Compound  Case  Method  Result
ZB Al0.75Sc0.25N:Ca (Ca on 12.5% of cation sites, compensating V_N on 4.17% of N sites)  fully relaxed, single Al30Sc12Ca6N46 SQS  r2SCAN+rVV10  CN_eff(N) 3.5; average length of bonds to N 1.947 Å
wurtzite-type Al0.83Sc0.17N with gallium substituted on 8.33% of the cation sites  fully relaxed, single Al36Sc8Ga4N48 SQS  r2SCAN+rVV10  CN_eff(N) 3.9; average length of bonds to N 1.920 Å
zinc blende GaN with Zn on 8.33% of the cation sites and Zr on 8.33% of the cation sites  stress-free, one quasi-random Ga40Zn4Zr4N48 cell  r2SCAN+rVV10  CN_eff(N) 4.0; average length of bonds to N 1.963 Å
La-substituted Al0.83Sc0.17N in the zinc blende structure, with a La cation site fraction of 2.08%  fully relaxed, single Al39Sc8LaN48 SQS  r2SCAN+rVV10  CN_eff(N) 3.8; average length of bonds to N 1.924 Å
wurtzite Al0.67Sc0.33N with Be on 4.17% of the cation sites and O on 4.17% of the anion sites  stress-free, one quasi-random Al30Sc16Be2N46O2 cell  r2SCAN+rVV10  CN_eff(N) 3.7; average length of bonds to N 1.931 Å; CN_eff(O) 3.1; average length of bonds to O 1.926 Å
wurtzite-structure GaN containing 8.33 at.% magnesium and 8.33 at.% silicon relative to total cations  (0001) film, equibiaxial strain -2%, one SQS realization, cell contents Ga40Mg4Si4N48  r2SCAN+rVV10  CN_eff(N) 3.8; average length of bonds to N 1.906 Å
layered hexagonal (held flat) AlN with Mg on 4.17% of the cation sites and Si on 4.17% of the cation sites  stress-free, one quasi-random Al44Mg2Si2N48 cell  r2SCAN+rVV10  CN_eff(N) 4.7; average length of bonds to N 1.942 Å
monoclinic P21/c Hf0.5Zr0.5O2 with 6.25% anion-site N doping and 3.12% of O sites vacant for charge compensation  fully relaxed, single Hf16Zr16O58N4 SQS  r2SCAN+rVV10  CN_eff(N) 3.9; average length of bonds to N 2.135 Å
boron-doped Ga0.75Sc0.25N, rocksalt phase, doping level 12.5% of cation sites  fully relaxed, single Ga30Sc12B6N48 SQS  r2SCAN+rVV10  CN_eff(N) 4.1; average length of bonds to N 1.924 Å
Nb,N-codoped polar orthorhombic HfO2 (Pca2₁) with Nb on 6.25% of cation sites and N on 3.12% of anion sites  fully relaxed, single Hf30Nb2O62N2 SQS  r2SCAN+rVV10  CN_eff(N) 3.4; average length of bonds to N 2.080 Å
wurtzite-structure GaN containing 8.33 at.% magnesium and 8.33 at.% hafnium relative to total cations  fully relaxed, single Ga40Mg4Hf4N48 SQS  r2SCAN+rVV10  CN_eff(N) 3.9; average length of bonds to N 1.964 Å
cation–anion co-doped tetragonal ZrO2 (P42/nmc) with Ta on 3.12% of cation sites and N on 1.56% of anion sites  fully relaxed, single Zr31TaO63N SQS  r2SCAN+rVV10  CN_eff(N) 2.8; average length of bonds to N 2.052 Å
cubic (B1) Al0.75Sc0.25N with 6.25% Zn on the cation sublattice and 2.08% compensating vacancies on the N sublattice  fully relaxed, single Al33Sc12Zn3N47 SQS  r2SCAN+rVV10  CN_eff(N) 5.7; average length of bonds to N 2.077 Å
wurtzite Al0.67Sc0.33N with Si on 12.5% of the cation sites and compensating vacancies on 4.17% of the cation sites  stress-free, one quasi-random Al24Sc16Si6N48 cell  r2SCAN+rVV10  CN_eff(N) 3.4; average length of bonds to N 1.908 Å
zb-AlN:Ca,Ti with Ca on 4.17% and Ti on 4.17% of cation sites  fully relaxed, single Al44Ca2Ti2N48 SQS  r2SCAN+rVV10  CN_eff(N) 3.9; average length of bonds to N 1.899 Å
vacancy-compensated Ti-doped rocksalt Al0.75Sc0.25N (Ti on 12.5% and vacancies on 4.17% of all cation sites)  fully relaxed, single Al28Sc12Ti6N48 SQS  r2SCAN+rVV10  CN_eff(N) 5.5; average length of bonds to N 2.078 Å